Computed values

compound & case & functional & remark & result \\
\hline
NH$_2$/NH-terminated β-Si$_3$N$_4$(0001) (6.0 NH$_2$ nm⁻², 6.0 NH nm⁻²) & reaction N-H* + Cu(acac)2 → N-Cu(acac)* + Hacac (first ligand exchange), 1.50 nm² supercell & rev-vdW-DF2//r²SCAN+rVV10 & r2SCAN+rVV10 missed its lab check on barriers; a higher saddle may lie on the way; the saddle covers only a later part of the step; the saddle covers only part of the step & barrier for the back reaction of the adsorbed products 0.02 eV \\
α-Al$_2$O$_3$(0001), hydroxylated, 15.3 bridging OH groups/nm² & reaction O-AlMe2* + O3 → O-AlMe(CH2-OOOH)* (oxidant's insertion; following O-H* + AlMe3 → O-AlMe2* + CH4; the grafted Al is bonded to one O and one OH of the surface), 1.37 nm² supercell & rev-vdW-DF2//r²SCAN+rVV10 & not checked against measurements; a higher saddle may lie on the way; one determinant describes ozone poorly; other bonds change too & reverse barrier (largest rise from a minimum to a saddle) 2.59 eV \\
Si(100)-(2×1):Cl with one Cl per dimer atom & etch step ClF(g) → Cl (on the site's neighbour Si and a further Si) + F (on the site's own Si), with the surface's Si-Si parted, and Si-Cl formed (the first reaction of ClF near the Si-Si dimer bond of (*Si)2(*SiCl)SiCl), cell area 1.18 nm² & r²SCAN+rVV10 & this method missed its lab check on barriers; a ligand bridges two atoms, which the equation doesn't show; a state is metallic, and so sensitive to the k-mesh; another bond may react more easily & reverse activation barrier 3.16 eV \\
clean zb ZnS(110) slab & etch step *SH + *SH → *S + H2S(g) (H2S forming from SH and a neighbouring SH; once the site has reacted with 2 HF), 1.22 nm² supercell & HSE06-D3(BJ)//r²SCAN+rVV10 & not checked against measurements; a higher saddle may lie on the way; a lower path may exist; the initial surface may have a lower form; the saddle covers only a later part of the step; the saddle covers only part of the step; the saddle may be that of another motion & E$_{TS}$ − E$_{products}$(ads) 1.91 eV \\
C dangling bond back-bonded to three Si atoms near the interface of SiO$_2$ on the polar faces of 4H-SiC (model 3) & 0.7 Å into the 4H-SiC from interface 2, the C face, (000-1), of 4H-SiC against SiO2, total charge 0, reaction: C• + H2 → C-H + H & RPBE & one path at one site in one model; the same calculation in HSE06 missed its lab check & reverse energy barrier 0.07 eV; reaction energy, ΔE 0.22 eV \\
bare C-type (bixbyite) In$_2$O$_3$(111) & etch step *OH + *OH → *O + H2O(g) (H2O forming from OH and a neighbouring OH; once the site has reacted with 2 HCl), cell area 1.78 nm² & RPBE//r²SCAN+rVV10 & not checked against measurements; the initial surface may have a lower form; the product is barely a minimum & transition-state energy relative to the adsorbed products 0.04 eV \\
As dangling bond (back-bonded to two Ga and one In) near the Al$_2$O$_3$/In$_{0.5}$Ga$_{0.5}$As(110) interface & 1.0 Å into the In0.5Ga0.5As from interface 1, the upper (110) face of In0.5Ga0.5As against Al2O3, total charge 0, reaction: As• + H2O → As-OH + H & r²SCAN+rVV10 & one path at one site in one model; the released atom ends up bonded, not free; an end point may not be fully relaxed; the climb out of an intermediate well exceeds this barrier; more than one step, with one saddle converged; not checked against measurements & reverse energy barrier 0.21 eV \\
α-cristobalite SiO$_2$ cut along the (101) plane and hydroxylated to 4.9 Q³ Si–OH groups per nm² & etch step (*O)3SiBr + HF(g) + H2O(g) → (*O)3SiF + HBr(g) + H2O(g) (HF replacing Br, with H2O as the proton's relay), cell area 1.63 nm² & HSE06-D3(BJ)//r²SCAN+rVV10 with a CCSD(T) cluster correction & r2SCAN+rVV10 missed its lab check on barriers; a higher saddle may lie on the way; a lower path may exist; the saddle covers only part of the step & transition-state energy relative to the adsorbed products 1.47 eV \\
hydroxylated anatase TiO2(001), with 4.7 terminal OH per nm² & etch step *Ti + *OH + HI(g) → *Ti-I + H2O(g) (HI turning OH into H2O), 1.28 nm² cell & rev-vdW-DF2//r²SCAN+rVV10 & not checked against measurements; a barrierless path may exist; a higher saddle may lie on the way; the saddle covers only a later part of the step; the saddle covers only part of the step; the saddle may be that of another motion & E$_{TS}$ − E$_{products}$(ads) 0.33 eV \\
SiO2 on Si(110) & Si dangling bond (backed by three Si, a centre of the Pb family) near the interface, 0.9 Å into the Si from interface 1, total charge 0, reaction: Si• + H2S → Si-SH + H & LC-ωPBE & one path at one site in one model; the bonds that change differ from those named; the released atom ends up bonded, not free; the products have a lower arrangement; not checked against measurements & reverse energy barrier 0.89 eV \\
SiO$_2$ on strained Si$_{0.75}$Ge$_{0.25}$(001), lattice-matched in-plane to Si & Si dangling bond (backed by two Si and one Ge, a centre of the Pb family) near the interface, 0.9 Å into the Si0.75Ge0.25 from interface 1, total charge -1, reaction: Si-H → bare Si + H in a nearby bond & r2SCAN & one path at one site in one model; the bonds that change differ from those named; the products have a lower arrangement; the same calculation in HSE06 missed its lab check & reverse energy barrier 0.05 eV \\
(0001)-oriented GaN whose top Ga sites are 75% OH-covered and otherwise H$_2$O-covered & etch step *Ga + *OH + HF(g) + HF(g) → *Ga-F + HF(g) + H2O(g) (HF turning OH into H2O, with a second HF as the proton's relay), 1.05 nm² supercell & rev-vdW-DF2//r²SCAN+rVV10 & not checked against measurements; a higher saddle may lie on the way; the polar slab has an unscreened field; the saddle covers only a later part of the step; the saddle covers only part of the step; the saddle may be that of another motion; the surface is metastable, as it has a lower form & reverse reaction barrier with an intermediate as the initial state 0.45 eV \\